First-principles data

anti-K2NiF4-type Ca₄Bi₂O
functional: r²SCAN+rVV10
heat of formation: -1.76 eV atom⁻¹

YScN₂ (space group Fd3̄m, cubic)
functional: r²SCAN
heat of formation: -2.01 eV atom⁻¹

VWHg (space group Pbcm, orthorhombic)
functional: r²SCAN
heat of formation: 0.25 eV atom⁻¹

LiHg₂GaS₄ (space group Pmn2₁, orthorhombic)
functional: r²SCAN
heat of formation: -0.70 eV atom⁻¹

Mo₃Co₂Cu₃ (space group P2/m, monoclinic)
functional: r²SCAN
heat of formation: 0.17 eV atom⁻¹

Sr4Bi2O (space group I4/mmm)
functional: r²SCAN
heat of formation: -1.72 eV atom⁻¹

VMoAl3Si (space group Pc)
functional: GGA-PBEsol
heat of formation: -0.30 eV atom⁻¹

Rb₃Lu₂Sc₇Te₁₂ (space group C2/m, monoclinic)
functional: GGA-PBEsol
heat of formation: -1.24 eV atom⁻¹

Na₂Y₂CuHg₂ (space group I4/mmm, tetragonal)
functional: r²SCAN+rVV10
heat of formation: -0.28 eV atom⁻¹

Ca₇Ag₂₄CuF₄₈ (space group Cmm2, orthorhombic)
functional: r²SCAN
heat of formation: -1.98 eV atom⁻¹

GaAs (gallium(III) arsenide) (space group Pnnm, orthorhombic)
functional: r²SCAN
heat of formation: -0.41 eV atom⁻¹
experiment: GaAs (zincblende, F-43m): formation enthalpy = -74 kJ/mol

Ca₈Ni₁₅O₂₁(BO₅)(O₂)₇ (space group P1, triclinic)
functional: r²SCAN+U
heat of formation: -1.39 eV atom⁻¹

YTiAl (space group I4/mmm, tetragonal)
functional: r²SCAN
heat of formation: -0.28 eV atom⁻¹

PtP2O6 (space group C2/c)
functional: r²SCAN
heat of formation: -1.75 eV atom⁻¹

Na₃As (sodium arsenide) (space group P6₃/mmc, hexagonal)
functional: r²SCAN+rVV10
heat of formation: -0.54 eV atom⁻¹
experiment: formation enthalpy = -217.7 kJ/mol, or -0.5641 eV/atom

TmCu₃I₃Cl₃ (space group P31m, trigonal)
functional: r²SCAN
heat of formation: -1.09 eV atom⁻¹